DFT results

Formula	Space group	Functional	Result
Pb₄CdSnSe₆	P3̄m1, #164	PET-MAD-S 1.6 (machine-learned potential)	elastic constant C44 29.85 GPa; Poisson's ratio (Hill average) 0.318; longitudinal speed of sound in a polycrystal 3.216 km/s; transverse speed of sound in a polycrystal 1.662 km/s; elastic Debye temperature 182.3 K
SrZnO₂	P3₁21, #152	SevenNet-l3i5 (machine-learned potential)	elastic constant C44 30.45 GPa; highest zone-centre vibration of the computed cell 592.4 cm⁻¹; Poisson's ratio (Hill average) 0.354; longitudinal speed of sound in a polycrystal 5.152 km/s; transverse speed of sound in a polycrystal 2.448 km/s; elastic Debye temperature 326.6 K
CaLaBiTe	R3m, #160	PET-OMAD-S (machine-learned potential)	elastic constant C44 26.81 GPa; Poisson's ratio (Hill average) 0.314; longitudinal speed of sound in a polycrystal 2.877 km/s; transverse speed of sound in a polycrystal 1.497 km/s; elastic Debye temperature 154.3 K
LiPbSb	P4/nmm	PET-OMAD-S+D3(BJ) (machine-learned potential)	elastic constant C44 10.06 GPa; Poisson's ratio (Hill average) 0.333; longitudinal speed of sound in a polycrystal 2.892 km/s; transverse speed of sound in a polycrystal 1.448 km/s; elastic Debye temperature 168.7 K
ZnIn₂SnN₄	I4̄, #82	MACE-MPA-0 (machine-learned potential)	elastic constant C44 81.54 GPa; Poisson's ratio (Hill average) 0.313; longitudinal speed of sound in a polycrystal 5.610 km/s; transverse speed of sound in a polycrystal 2.928 km/s; elastic Debye temperature 395.8 K
TaV₅W₂	I4/mmm, #139	PET-MAD-S 1.6 (machine-learned potential)	elastic constant C44 43.74 GPa; Poisson's ratio (Hill average) 0.369; longitudinal speed of sound in a polycrystal 4.644 km/s; transverse speed of sound in a polycrystal 2.118 km/s; elastic Debye temperature 290.1 K
Zr₄PtAg	P4/mmm, #123	MACE-MPA-0 (machine-learned potential)	elastic constant C44 78.85 GPa; Poisson's ratio (Hill average) 0.326; longitudinal speed of sound in a polycrystal 4.519 km/s; transverse speed of sound in a polycrystal 2.295 km/s; elastic Debye temperature 279.3 K
InB₃As₂Sb₂	P4̄m2, #115	PET-MAD-S 1.6 (machine-learned potential)	elastic constant C44 72.86 GPa; Poisson's ratio (Hill average) 0.223; Vickers hardness (empirical estimate) 9.252 GPa; longitudinal speed of sound in a polycrystal 5.405 km/s; transverse speed of sound in a polycrystal 3.228 km/s; elastic Debye temperature 398.0 K
Y₃FeZn₂	P4/mmm, #123	r²SCAN	elastic constant C44 10.49 GPa; largest spin moment on one atom 2.812 μB
W₃Cu₂Al₃	P3m1, #156	PET-OMat-S (machine-learned potential)	elastic constant C44 46.85 GPa; Poisson's ratio (Hill average) 0.359; longitudinal speed of sound in a polycrystal 4.549 km/s; transverse speed of sound in a polycrystal 2.133 km/s; elastic Debye temperature 284.7 K
Ca₂Ag₃La	P4/mmm, #123	SevenNet-0 (machine-learned potential)	elastic constant C44 15.22 GPa; Poisson's ratio (Hill average) 0.343; longitudinal speed of sound in a polycrystal 3.216 km/s; transverse speed of sound in a polycrystal 1.571 km/s; elastic Debye temperature 176.0 K
SnSi₅	P3m1, #156	GFN1-xTB (tight binding)	elastic constant C44 30.38 GPa; Poisson's ratio (Hill average) 0.298; Vickers hardness (empirical estimate) 5.377 GPa; longitudinal speed of sound in a polycrystal 6.354 km/s; transverse speed of sound in a polycrystal 3.408 km/s; elastic Debye temperature 396.2 K